Calculated properties

Within transition-state theory on RPBE//r2SCAN+rVV10, the reaction NH3(g) + CH3* → NH2* + CH4(g) (exchange with a surface group; the molecule's H atom bonds to the surface group's C atom, and the rest of the molecule stays on the surface) at a surface Ga atom on GaN(10-10), otherwise clean, with a single Sc in the closest top site of the same kind not bonded to the site (a neighbouring N bears H, 1.32 nm² cell) (remark: not checked against measurements; the barrier may be largely the molecule's release from another site) is found to have a log10 of the rate of crossing the barrier in s⁻¹ (from the gas at 1 Torr, per free site, 700 °C) of -2.3, a log10 of the rate of crossing the barrier in s⁻¹ (from the gas at 1 Torr, per free site, 900 °C) of -1.6, a log10 of the rate of crossing the barrier in s⁻¹ (from the gas at 1 Torr, per free site, 1100 °C) of -1.1, a log10 of the rate constant of crossing the barrier in s⁻¹ (from the adsorbed state, 700 °C) of 4.6, a log10 of the rate constant of crossing the barrier in s⁻¹ (from the adsorbed state, 900 °C) of 6.0 and a log10 of the rate constant of crossing the barrier in s⁻¹ (from the adsorbed state, 1100 °C) of 7.0.
the reaction Al(CH3)3* → Al(CH3)2* + CH3* on Al/Sc-terminated Al3Sc(111) precovered with 3.0 (Cp) per nm² (2.03 nm² cell) was studied in rev-vdW-DF2 (remark: this method missed its lab check on clean surfaces' barriers; the surface itself rearranges; may include a further rebuilding of the surface; it binds differently on the clean surface; the clean surface's cell may differ in width), where its energy of the transition state less that on the clean surface, both relative to the gas equals 0.99 eV.
polar o-HfO2 co-doped with cation-site Gd (6.25%) and anion-site F (3.12%) (stress-free, one quasi-random Hf30Gd2O62F2 cell, uniform polarization reversal through the tetragonal structure) was studied in r2SCAN+rVV10 (remark: this method missed its lab check; the tetragonal structure is distorted; real films switch at far lower fields), where its intrinsic coercive field from the path's steepest slope (forward) equals 16.7 MV/cm and its intrinsic coercive field from the path's steepest slope (backward) equals 17.3 MV/cm.
Within B3LYP-D4/C-PCM with 12 explicit outer waters, aqueous [Al(C2H4NO2)3] (octahedral, singlet, ligand bound by 3 amine N and 3 carboxyl O; ligand, in any protonation state: glycinate) is found to have a mean bond length from Al to the ligand's carboxyl O of 1.896 Å, a mean bond length from Al to the ligand's amine N of 2.021 Å, a number of hydrogen bonds donated to the outer waters of 5 and a number of hydrogen bonds accepted from the outer waters of 6.
Within DD-PBE0 on HSE06 geometries, Tc on Mg's site in MgO in Fm-3m (charge +3, spin 1, about D4h symmetry, nucleus: O with 6 Mg at 2.04 to 2.14 Å, 4.67 Å from the atom with the most spin, mean of 8 alike) is found to have an isotropic ¹⁷O hyperfine coupling a of -0.18 MHz, an axial ¹⁷O hyperfine coupling b (A∥ = a + 2b) of -0.18 MHz, a quadrupole coupling eQVzz/h of ¹⁷O of -0.29 MHz and a net spin on the atom (in its Voronoi cell) of 0.001 electrons.
The band of the Mo-O stretch of O bonded to Mo (one mode per cell) at the reacting site before the step O-H* + O-MoOCl3* → (O)2MoOCl2* + HCl (earlier: MoOCl4 binds at O-H and loses Cl as HCl) on amorphous SiO2 surface carrying 4.1 × 10¹⁴ OH/cm² (1.5 nm² cell) was studied in r2SCAN+rVV10 (remark: not checked against measurements; one small patch, and a learned potential made the glass), where its infrared intensity (per cell, field normal to the surface) equals 11 km/mol.
gaseous BeCl2 (name: beryllium dichloride) was studied in binary-encounter-Bethe (BEB) theory on G0W0 levels//ωB97X-D3(BJ) (remark: this method missed its lab check), where its peak total electron-impact ionization cross section equals 8.24 Å².
The recoil ejection of Hf from the surface of reconstructed m-HfO2(001) (initially bare) with 0.9 O→S substitutions per nm² (kick along the outward normal to the Hf atom, which has 5 Hf-O and 1 Hf-S bonds to the surface and lies 0.88 Å below the highest atom, 1.06 nm² cell at 0 K) was studied in r2SCAN molecular dynamics (remark: not checked against measurements; may be off, as the trajectory didn't conserve energy well), where its threshold recoil energy (at which the Hf leaves as HfO2) equals 14.8 eV.
The solute W on the (0001) surface of ruthenium in P63/mmc (unreconstructed, with the A step (close-packed, with a square microfacet), on the vicinal (01-19) surface with terraces 10.5 Å wide on average, between A and B steps in turn, one W per 8.1 Å of step) was studied in r2SCAN+rVV10 on rescaled PBEsol geometries (remark: this method missed its lab check), where its binding energy to the step (from its best terrace site to its best step site, positive if it gathers at steps) equals 0.27 eV, its change in the step energy per length (on moving the W from the terrace to the step) equals -33 meV/Å, its log10 of the ratio of its best step site's occupancy to its best terrace site's (dilute Boltzmann estimate at 25 °C) equals 4.5, its log10 of the ratio of its best step site's occupancy to its best terrace site's (dilute Boltzmann estimate at 200 °C) equals 2.9 and its log10 of the ratio of its best step site's occupancy to its best terrace site's (dilute Boltzmann estimate at 400 °C) equals 2.0.
germanium-doped BP (F-43m) with a dopant concentration of 6.7×10²⁰ atoms/cm³ (1.56% of the boron replaced) (periodic array of neutral dopants, at the undoped r2SCAN lattice, no spin-orbit coupling) was studied in TASK on r2SCAN geometries (remark: the same calculation in HSE06 missed its lab check), where its theoretical change in the band gap on doping (between the host-like band edges) equals -0.058 eV.
A C atom (in C4H10Al; bonded to 3 H and C; one of 2 alike) of reacted AlEt3 (split into C4H11AlO (with OH from the slab, with no bond to the surface) and C2H5 (on Si)) on Si0.5Ge0.5(100) with all dimers as OH–Si–Ge–H, alternating in orientation along the row (coverage 0.82 per nm²) was studied in r2SCAN+rVV10 (remark: one random arrangement of the alloy; other products may be lower), where its shortest bond length C-H equals 1.09 Å, its longest bond length C-H equals 1.10 Å, its bond length C-C equals 1.54 Å and its height above the adsorbate-free surface's top heavy atom equals 2.2 Å.
The Zn_Ga–Ga_As complex in cubic gallium arsenide (charge 0, spin 1/2, about Cs symmetry, nucleus: As with 4 Ga at 2.45 to 2.46 Å, 8.03 Å from the atom with the most spin, mean of 2 alike) was studied in PBEsol on HSE06 geometries (remark: probably depends on the cell's size; rough, as it's sensitive to the k-mesh), where its quadrupole coupling eQVzz/h of ⁷⁵As equals -8.47 MHz.
one added water molecule, intact or split into two hydroxyls, in amorphous Ga-Zn oxide (Ga:Zn = 2:1) (at a site beside a void where it rests at charge 0 as a whole molecule, with O bonded to Zn at 2.05 Å) was studied in HSE06 (remark: a learned potential made the glass; not checked against measurements, and a related check on crystals missed; one site in one model), where its energy as two hydroxyls less that as the whole molecule equals 0.22 eV.
Within rev-vdW-DF2, Ni on Pt's site beside a vacancy of Se in free-standing monolayer 1T-PtSe2 (remark: such values missed their lab check) is found to have a transition level above valence band (-1/-2) of 2.12 eV, a transition level below conduction band (-1/-2) of -0.81 eV and a transition level relative to the vacuum level (-1/-2) of -3.75 eV.
Within ωB97X-D3(BJ), the reaction of Ta(OH)I4 with H2O to form Ta(OH)2I3 and HI in the gas phase is found to have a Ta-O distance (new bond in the first product) of 1.88 Å, a Ta-O Mayer bond order (new bond in the first product) of 1.25, a Hirshfeld charge on the Ta in the first product of 0.54 e, a H-I distance (new bond in the second product) of 1.61 Å and a H-I Mayer bond order (new bond in the second product) of 0.99.
thermal ALD of TiSi2 on Si/Ti-terminated C54-TiSi2(131) (axes a < b < c) from TiCpCl3, then Si2Cl6, then H2 (doses: 10 Pa for 2 s then 100 Pa for 10 s then 100 Pa for 10 s, with 5 s purges) was studied in a mean-field microkinetic model on rev-vdW-DF2 (worse than guessing on published processes) (remark: this model missed its lab check; the model has no sink for the precursor's carbon, so any that stays limits growth; no growth of TiSi2, with solid TiC favoured; that may be false, as this functional puts deposition too far uphill), where its net Si growth per cycle (200 °C) equals 0.0078 atoms/nm² and its net Ti growth per cycle (200 °C) equals 0.00 atoms/nm².
an extra Ir atom in amorphous MgAl2O4 (charge +1, mean over cells) was studied in PBEsol on r2SCAN geometries (remark: not checked against measurements; a learned potential made the glass; a lower path may be missing), where its barrier to migrate 10 Å from its lowest site equals 2.62 eV.
One impact of a neutral 50 eV Ar atom on restructured form of amorphous Al2O3 with F (incident along the normal, aimed at a point 0.1 Å from the middle of the widest gap between the top atoms, on a line that passes 0.39 Å from Al 1.4 Å below the top and 1.55 Å from O 0.9 Å below the top, slab at 0 K, depths below the host's highest atom, negative above it) was studied in r2SCAN molecular dynamics (remark: one trajectory, not a mean; a learned potential made the glass), where its gain in potential energy (at 0.8 fs) equals -0.03 eV, its gain in potential energy (at 5 fs) equals -0.02 eV, its gain in potential energy (at 9.2 fs) equals 0.43 eV, its gain in potential energy (at 13.4 fs) equals 3.50 eV, its gain in potential energy (at 18.6 fs) equals 23.59 eV and its gain in potential energy (at 19.6 fs) equals 25.35 eV.
An O atom (bonded to 2 In and 2 Zn; 3.89 Å from the defect) at two interstitial H from a split H2 (charge 0; as one H on metal and a hydroxyl; the metals nearest to either H are Zn at 1.7 Å, In at 2.1 Å, Zn at 2.5 Å, Zn at 2.5 Å and In at 2.7 Å) in a-InGaZnO4 cooled at a rate of 270 × 10¹² K/s was studied in HSE06 on r2SCAN geometries (remark: such values missed their lab check; a learned potential made the glass), where its quadrupole coupling C_Q of ¹⁷O equals 4.19 MHz.
An In atom (bonded to 6 O at 2.15 to 2.29 Å) in amorphous mixed oxide of indium, gallium and zinc in the atomic proportions 3:2:1 (defect-free, quenched sample 7) was studied in r2SCAN with semicore states (remark: such values missed their lab check, which had only other elements; a learned potential made the glass), where its quadrupole coupling C_Q of ¹¹⁵In equals -83 MHz.
N on O's site near the interface of amorphous Al2O3 on amorphous InGaZnO4 (2.6 Å into the amorphous Al2O3 from interface 2, at a site bonded to 2 Al) was studied in HISS (remark: one site in one model; includes a wider rearrangement of the stack; not converged with the cell's size; an unsure charge correction; its depth differs with its charge; the same calculation in HSE06 missed its lab check), where its effective correlation energy U (charge +4) equals 1.97 eV and its effective correlation energy U (charge +3) equals -2.38 eV.
Within r2SCAN, dissolved Ir in purple plague in Fm-3m (rich limits set by the pure elements or spontaneous vacancies, ignoring other compounds) (remark: this method missed its lab check) is found to have an equilibrium activation energy of diffusion by Al vacancies, from its most stable site (Au-rich) of 3.98 eV and an equilibrium activation energy of diffusion by Al vacancies, from its most stable site (Al-rich) of 6.89 eV.
the gas-phase reaction between WF6 and SiHCl yielding the insertion product W(SiHClF)F5 was studied in PBE0-D3(BJ)//ωB97X-D3(BJ) (remark: the same calculation in ωB97M-V missed its lab check on transition metals' reaction enthalpies), where its reaction enthalpy at 298 K equals -171.1 kJ/mol.
Within transition-state theory on RPBE//r2SCAN+rVV10, the reaction O-H* + AlMe3 → O-AlMe2* + CH4 (first ligand exchange) on Ge(100)-(2×1), OH + H on every dimer, non-alternating (all OH on the same side of the dimer row) (1.28 nm² cell) (remark: r2SCAN+rVV10 missed its lab check on barriers) is found to have a log10 of the rate of crossing the barrier in s⁻¹ (from the gas at 1 Torr, per free site, 300 °C) of -2.4, a log10 of the rate of crossing the barrier in s⁻¹ (from the gas at 1 Torr, per free site, 400 °C) of -2.0, a log10 of the rate constant of crossing the barrier in s⁻¹ (from the adsorbed state, 100 °C) of 7.0, a log10 of the rate constant of crossing the barrier in s⁻¹ (from the adsorbed state, 200 °C) of 8.3, a log10 of the rate constant of crossing the barrier in s⁻¹ (from the adsorbed state, 300 °C) of 9.1 and a log10 of the rate constant of crossing the barrier in s⁻¹ (from the adsorbed state, 400 °C) of 9.7.